Computed values

Na4Li2MnBrCl7 (space group Pmm2), two dopants in close proximity
functional: PBE
calculated largest gap near EF: 2.432 eV
calculated HOMO-LUMO gap: 2.432 eV

Bi3Te2Se (space group P3m1)
functional: HSE06@PBE
remark: doubtful: the step to a band edge, which was taken from another method's bands, may not hold here
calculated largest gap near EF: 0.389 eV
calculated HOMO-LUMO gap: 0.389 eV

MnNiCl4, point defect In_Mn in a sheet, 16.7% In-doped
functional: HSE06
calculated largest gap near EF: 3.049 eV
calculated HOMO-LUMO gap: 0.068 eV
total spin moment per cell: 36 μ_B
largest single-site spin moment (m_max): 4.551 μ_B

Bi3Sb3Se4Te5 (space group P1)
functional: PBE+D3
calculated largest gap near EF: 0.273 eV
calculated HOMO-LUMO gap: 0.273 eV